First-principles data

## rocksalt (RS) Zn₀.₆₇Mg₀.₃₃O supercell with 8.33 substitutional Na atoms per 100 cation sites and 4.17 compensating vacancies per 100 O sites, stress-free, one quasi-random Zn28Mg16Na4O46 cell
r2SCAN+rVV10 results
mean Bader charge of Zn: 1.30 e
mean Bader charge of Mg: 1.75 e
mean Bader charge of Na: 0.85 e
mean Bader charge of O: -1.47 e

## ZrO₂:(Zn,Mo) in the polar Pca2₁ phase, on 6.25% and 6.25% of cation sites respectively, stress-free, one quasi-random Zr28Zn2Mo2O64 cell
r2SCAN+rVV10 results
mean Bader charge of Zn: 1.41 e
mean Bader charge of Zr: 2.69 e
mean Bader charge of Mo: 2.85 e
mean Bader charge of O: -1.31 e

## layered hexagonal ZnO, held flat, with Sn substituted on 4.17% of cation sites and 4.17% of cation sites left vacant for charge compensation, stress-free, one quasi-random Zn44Sn2O48 cell
r2SCAN+rVV10 results
mean Bader charge of Zn: 1.31 e
mean Bader charge of Sn: 2.46 e
mean Bader charge of O: -1.30 e

## rock salt ZnO with S on 4.17% of the anion sites, stress-free, Zn48O46S2 cell
r2SCAN+rVV10 results
mean Bader charge of Zn: 1.32 e
mean Bader charge of O: -1.33 e
mean Bader charge of S: -1.03 e

## rocksalt (RS) Zn₀.₆₇Mg₀.₃₃O supercell with 8.33 substitutional Li atoms per 100 cation sites and 4.17 compensating vacancies per 100 O sites, stress-free, one quasi-random Zn28Mg16Li4O46 cell
r2SCAN+rVV10 results
mean Bader charge of Zn: 1.30 e
mean Bader charge of Mg: 1.75 e
mean Bader charge of Li: 0.90 e
mean Bader charge of O: -1.48 e

## planar-constrained hexagonal h-ZnO with 8.33% of the cations replaced by Be, clamped to the wurtzite phase's (0001) plane at +1% biaxial strain, one quasi-random Zn44Be4O48 cell
r2SCAN+rVV10 results
mean Bader charge of Zn: 1.31 e
mean Bader charge of Be: 1.76 e
mean Bader charge of O: -1.34 e